Calculated properties

formula, space group, system, theory, remark, result
"unpassivated, adsorbate-free Si(001) surface, 2×1", -, "reaction H2O(g) → OH* + H* (dissociative adsorption) at the two atoms of one dimer (bare Si and bare Si), 2.36 nm² supercell", RPBE//r2SCAN+rVV10, not checked against measurements, adsorption energy before reaction (negative if bound) -0.45 eV; reaction energy (from the separated reactants to the product) -2.07 eV
wurtzite GaN with La on 8.33% of the cation sites, -, "(0001) film at +3% biaxial strain, one quasi-random Ga44La4N48 cell, uniform polarization reversal through the layered hexagonal structure", PBEsol, the same calculation in r2SCAN+rVV10 missed its lab check; real films switch at far lower fields, intrinsic coercive field from the path's steepest slope (forward) 30.5 MV/cm; intrinsic coercive field from the path's steepest slope (backward) 30.3 MV/cm
adsorbed SiCl4 on bare Au(111), -, "not dissociated, surface concentration 0.86E14 cm-2", r2SCAN+rVV10, the real surface's reconstruction is left out, deformation energy of the surface 0.00 eV; deformation energy of the adsorbate 0.00 eV; interaction energy of the deformed adsorbate and surface -0.56 eV; nonlocal dispersion term of the adsorption energy -0.41 eV; zero-point energy change on adsorption 0.01 eV; highest harmonic wavenumber of the adsorbate 615 cm-1
gas-phase dissociative ionization e⁻ + SbH2(SMe) → SbH(SMe) + H⁺ + 2 e⁻, -, -, r2SCAN-D4//ωB97X-D3(BJ), not checked against measurements, thermochemical threshold energy at 0 K 16.16 eV
cubic BAs, F-43m, interstitial N, r2SCAN with HSE06 band edges, a lower state may be missing, transition level above valence band (+1/0) 0.64 eV; transition level below conduction band (+1/0) 1.19 eV; transition level above valence band (0/-1) 1.00 eV; transition level below conduction band (0/-1) 0.83 eV
clean RuAl(110), -, "I atom (bonded to Hf, and to 2 Ru of the surface; one of 2 alike) of intact adsorbed HfI4, adsorbed at an areal density of 1.00/nm²", RPBE ΔSCF on r2SCAN+rVV10 geometries, "its lab check passed, but had no case like this; partly dissociated, with a bond stretched by over 18%", "core-level I 3d5/2 binding energy (from the Fermi level, calibrated to one measured line) 619.92 eV"
tetragonal (P42/nmc) HfO2 with Nb on 12.5% of the cation sites and N on 6.25% of the anion sites, -, "stress-free, one quasi-random Hf28Nb4O60N4 cell", PBEsol, "not checked against measurements; the tetragonal cell is distorted, and is tetragonal only on average", mean optical permittivity 5.59
gaseous (tert-butylimido)tris(diethylamido)niobium (Nb(NtBu)(NEt2)3), -, "C atom (bonded to 3 H and C; the higher in binding energy of 2 such; one of 6 alike), free molecule", RPBE ΔSCF on r2SCAN+rVV10 geometries, "its lab check passed, but lacked some of these elements", "core-level C 1s binding energy (from the vacuum level, calibrated to one measured line) 289.89 eV; core-level C 1s binding-energy shift (relative to C bonded to 4 H in gaseous CH4) -0.95 eV"